Within LAK ΔSCF on r²SCAN geometries, an O atom (bonded to 3 W at 2.04 to 2.20 Å; 1.3 Å outside the electrode's outer plane) in a stack of amorphous Al2O3 between W(110) electrodes with 6.2 more O per nm² (remark: atoms' shifts narrowly missed their lab check; one small model of the interface; the stack has a lower, rebuilt form; the shift's zero is unsure by a few tenths of an eV) is found to have a core-level O 1s binding-energy shift (relative to the mean line 3 to 5.5 Å from the metal in the amorphous Al2O3) of -1.48 eV.
An O atom (of a hydroxyl; neighbours Zn at 1.96 Å (which has 4 O), Zn at 2.14 Å (5 O), Ga at 2.30 Å (6 O); H at 0.983 Å; 0.98 Å from the defect) at interstitial H (charge +1; as a hydroxyl; nearest metals Ga at 2.5 Å, Zn at 2.5 Å, Zn at 2.7 Å, Ga at 2.8 Å and Ga at 3.0 Å) in amorphous InGaZnO<sub>4</sub> was studied in LAK ΔSCF on r²SCAN geometries (remark: a learned potential made the glass; includes a lasting rearrangement of the glass; without the cell's charged background, about 0.2 eV higher per unit of positive charge), where its core-level O 1s binding-energy shift (relative to its element's mean in the defect-free film) equals 0.89 eV.
Within r²SCAN ΔSCF, the V<sub>La</sub> defect in rhombohedral LaAlO<sub>3</sub> (space group R-3c) (charge -3, atom: O with 2 Al at 1.86 to 1.87 Å and 3 La at 2.59 to 2.66 Å, 2.7 Å from the defect) (remark: such values missed their lab check) is found to have a core-level O 1s binding-energy shift (relative to the perfect crystal) of -0.59 eV, an initial-state part of the O 1s shift (relative to the perfect crystal) of -0.69 eV and a final-state (screening) part of the O 1s shift (relative to the perfect crystal) of 0.10 eV.
Within HSE06 ΔSCF on r²SCAN+rVV10 geometries, an O atom (in O2; bonded to O, and to C of the surface) of reacted O3 (split into CH3O (with CH3 from the slab, with no bond to the surface) and O2 (on C and Si)) on amorphous SiO<sub>2</sub> with a surface Si-CH<sub>3</sub> density of 4.1 nm⁻² (adsorbed at an areal density of 0.69/nm²) (remark: not checked against measurements; one small patch, and a learned potential made the glass; other products may be lower; less sure, as electrons probably drifted into a level that the hole pulls down) is found to have a core-level O 1s binding-energy shift (relative to O bonded to 2 O in gaseous O3) of -8.74 eV.
An O atom (of a hydroxyl; neighbours In at 2.08 Å (which has 6 O), In at 2.18 Å (5 O), Zn at 2.27 Å (5 O); H at 1.010 Å; 1.01 Å from the defect) at interstitial H (charge +1; as a hydroxyl; nearest metals Zn at 2.5 Å, Zn at 2.5 Å, In at 2.5 Å, Ga at 2.8 Å and Ga at 2.8 Å) in non-crystalline In–Ga–Zn oxide with [In]:[Ga]:[Zn] = 4:2:3 was studied in r²SCAN ΔSCF (remark: a learned potential made the glass; without the cell's charged background, about 0.2 eV higher per unit of positive charge), where its core-level O 1s binding-energy shift (relative to its element's mean in the defect-free film) equals 0.79 eV.
Within LAK ΔSCF on r²SCAN geometries, an O atom (bonded to 1 Hf at 2.04 Å and 3 W at 2.09 to 2.16 Å; 1.2 Å outside the electrode's outer plane) in a stack of amorphous HfO<sub>2</sub> film between (110)-oriented tungsten electrodes (remark: atoms' shifts narrowly missed their lab check; one small model of the interface; the stack has a lower, rebuilt form; the shift's zero is unsure by a few tenths of an eV) is found to have a core-level O 1s binding-energy shift (relative to the mean line 3 to 5.5 Å from the metal in the amorphous HfO2) of 0.89 eV.
An O atom (neighbours Zn at 1.91 Å (which has 4 O), Zn at 1.98 Å (5 O), In at 2.07 Å (6 O), Zn at 2.12 Å (5 O)) in amorphous ternary oxide containing indium and zinc in a mole ratio of 1 to 2 (melt-quench model no. 2, without defects) was studied in HSE06 ΔSCF on r²SCAN geometries (remark: not checked against measurements; a learned potential made the glass), where its core-level O 1s binding-energy shift (relative to its element's mean in the defect-free film) equals -0.25 eV.
Within HSE06 ΔSCF on r²SCAN geometries, an O atom (neighbours In at 2.08 Å (which has 6 O), In at 2.15 Å (5 O), In at 2.16 Å (5 O), In at 2.26 Å (6 O)) in amorphous In2O3 (defect-free, quenched sample 1) (remark: not checked against measurements; a learned potential made the glass) is found to have a core-level O 1s binding-energy shift (relative to its element's mean in the defect-free film) of -0.07 eV.
Within r²SCAN ΔSCF on HSE06 geometries, an O atom (bonded to 4 Ga at 1.91 to 2.11 Å; 5.9 Å into the β-Ga2O3 from the interface) in a stack of a-Al<sub>2</sub>O<sub>3</sub>/(-201) β-Ga<sub>2</sub>O<sub>3</sub> heterostructure (remark: atoms' shifts narrowly missed their lab check; one small model of the interface; the glass has partly ordered) is found to have a core-level O 1s binding-energy shift (relative to the mean line inside the β-Ga2O3) of 0.02 eV.
Within r²SCAN ΔSCF, an O atom (bonded to 2 Si at 1.66 to 1.67 Å and 1 Ru at 2.44 Å; 2.5 Å into the amorphous SiO2 from the electrode's outer plane) in a stack of amorphous SiO<sub>2</sub> layer between (0001)-oriented ruthenium electrodes with an additional 1.1 oxygen atoms per square nanometre (remark: atoms' shifts narrowly missed their lab check; one small model of the interface; the shift's zero is unsure by a few tenths of an eV) is found to have a core-level O 1s binding-energy shift (relative to the mean line 3 to 5.5 Å from the metal in the amorphous SiO2) of -0.09 eV.
Within LAK ΔSCF on r²SCAN geometries, an O atom (neighbours Zn at 2.02 Å (which has 5 O), Zn at 2.05 Å (5 O), In at 2.20 Å (6 O), In at 2.26 Å (5 O)) in amorphous ternary oxide containing indium and zinc in a mole ratio of 1 to 5 (melt-quench model no. 2, without defects) (remark: not checked against measurements; a learned potential made the glass) is found to have a core-level O 1s binding-energy shift (relative to its element's mean in the defect-free film) of -0.22 eV.
An O atom (bonded to 1 H at 0.97 Å, 1 Ga at 2.04 Å and 1 Hf at 2.27 Å; bonded to the added H; 0.4 Å into the amorphous InGaZnO4 from the interface) at interstitial H (charge +1; 0.5 Å into the amorphous HfO2 from the interface) in a stack of bilayer of a-HfO<sub>2</sub> on top of a-InGaZnO<sub>4</sub> was studied in PBEsol ΔSCF on HSE06 geometries (remark: atoms' shifts narrowly missed their lab check; one small model of the interface), where its core-level O 1s binding-energy shift (relative to the mean line inside the amorphous InGaZnO4 without the defect) equals 1.64 eV, its initial-state part of the O 1s shift (relative to the mean line inside the amorphous InGaZnO4 without the defect) equals 0.88 eV and its final-state (screening) part of the O 1s shift (relative to the mean line inside the amorphous InGaZnO4 without the defect) equals 0.76 eV.
An O atom (in ClMoO2; bonded to Mo) of the adsorbed product of the step MoO2Cl2 → MoO2Cl* + Cl* on clean rutile TiO<sub>2</sub>(110) (adsorbed at an areal density of 0.87/nm²) was studied in HSE06 ΔSCF on r²SCAN+rVV10 geometries (remark: not checked against measurements; the product may have lower forms), where its core-level O 1s binding-energy shift (relative to O bonded to Mo in gaseous MoO2Cl2) equals -1.55 eV.
An O atom (bonded to 2 Si of the surface) of adsorbed atomic O on bare β-Si<sub>3</sub>N<sub>4</sub> (0001) surface (adsorbed at an areal density of 0.67/nm²) was studied in PBEsol ΔSCF on r²SCAN+rVV10 geometries (remark: not checked against measurements; the surface is metastable, as it has a lower form; a bond of the surface opens), where its core-level O 1s binding-energy shift (relative to O bonded to 2 H in gaseous H2O) equals -2.60 eV.
Within r²SCAN ΔSCF, an O atom (neighbours In at 2.01 Å (which has 5 O), Zn at 2.08 Å (4 O), In at 2.12 Å (6 O), In at 2.38 Å (6 O)) in amorphous ternary oxide containing indium and zinc in a mole ratio of 1 to 1 (melt-quench model no. 2, without defects) (remark: not checked against measurements; a learned potential made the glass) is found to have a core-level O 1s binding-energy shift (relative to its element's mean in the defect-free film) of -0.11 eV.
An O atom (bonded to Ru, and to Al and 2 Ru of the surface; one of 4 alike) of intact adsorbed RuO4 on bare RuAl(110) (coverage 1.00 per nm²) was studied in r²SCAN ΔSCF on r²SCAN+rVV10 geometries (remark: not checked against measurements; partly dissociated, with a bond stretched by over 18%; at best metastable, as a reacted form is lower), where its core-level O 1s binding-energy shift (relative to O bonded to Ru in gaseous RuO4, after adding the adsorbate-free surface's work function) equals -4.47 eV, its initial-state part of the O 1s shift (relative to O bonded to Ru in gaseous RuO4, after adding the adsorbate-free surface's work function) equals -1.25 eV and its final-state (screening) part of the O 1s shift (relative to O bonded to Ru in gaseous RuO4, after adding the adsorbate-free surface's work function) equals -3.22 eV.